Calculated properties

| Formula | Case | Theory | Remark | Stable charge across the gap of Si [e] |
|---|---|---|---|---|
| P on Si's site with added H near the interface of HfO2/SiO2 on Si(001) | 2.1 Å into the Si from interface 1, the upper (001) face of Si against SiO2 | HISS | one site in one model; shallow levels aren't counted; includes a wider rearrangement of the stack | 0.00 |